With r²SCAN+U+rVV10, we obtain for Tc3ScCu3PrO12 (space group R-3) an energy lowering from the trial's own spin structure to the most stable one found, whether collinear or non-collinear of 7.1 meV per magnetic atom, a non-collinear energy gain ΔE at fixed cell and atomic positions of 5.9 meV per magnetic atom, an angle between moments on the nearest non-collinearly aligned neighbours of 137 °, an energy lowering from the most stable collinear to a non-collinear spin structure of 7.1 meV per magnetic atom, an E(lowest coplanar or collinear) − E(noncoplanar) of 0.0 meV per magnetic atom and an energy of the FM state above the lowest magnetic order (collinear or noncollinear) of 178 meV per magnetic atom.
Calculations on AuSbS3 (space group P21/m) with r²SCAN+rVV10 yield a ρ_calc of 6.09 g/cm³, an E_hull (compound itself excluded from the hull) of 20 meV atom⁻¹ and a cohesive energy per atom of 3.34 eV per atom.